DFT results

compound, case, theory, remark, result
"slab model of the tetragonal HfO2 (100) surface (P42/nmc, free-standing, 8 cation layers)", "indexed on a 3.6 × 3.6 × 5.2 Å cell, with 1 × (O replaced by 2 Cl) on each face per 37 Å² cell", r2SCAN+rVV10, not checked against measurements; it may have no barrier to the lower form; only metastable, mean effective coordination number CN_eff for cation plane 1 from the top surface and its counterpart from the bottom surface 5.8; mean effective coordination number CN_eff for cation plane 2 from the top surface and its counterpart from the bottom surface 6.55; mean effective coordination number CN_eff for cation plane 3 from the top surface and its counterpart from the bottom surface 6.9; mean effective coordination number CN_eff for cation plane 4 from the top surface and its counterpart from the bottom surface 6.8
a free-standing (111) film of 2 cation layers cut from polar orthorhombic (Pca21) ZrO2, "polar axis c, with 4 × (O replaced by 2 F) on each face per 46 Å² cell, faces named by its polarization as cut", r2SCAN+rVV10, "not checked against measurements; the film left that phase as it relaxed, and what it became depends on the search; the phase may yet survive in DFT", "eff. coordination no., cation layer 1 from the positive-polarization side 6.6; eff. coordination no., cation layer 2 from the positive-polarization side 6.3"
"slab model of the tetragonal Hf0.5Zr0.5O2 (101) surface (P42/nmc, free-standing, 5 cation layers)", "indexed on a 3.6 × 3.6 × 5.2 Å cell, Hf and Zr in alternate planes, with 2 H2O taken up on each face per 45 Å² cell", r2SCAN+rVV10, not checked against measurements; it may have no barrier to the lower form; sensitive to the arrangement of H; only metastable, CN_eff (cation layer 1 from the higher-E_vac side) 6.2; CN_eff (cation layer 2 from the higher-E_vac side) 6.4; CN_eff (cation layer 3 from the higher-E_vac side) 6.5; CN_eff (cation layer 4 from the higher-E_vac side) 6.3; CN_eff (cation layer 5 from the higher-E_vac side) 5.8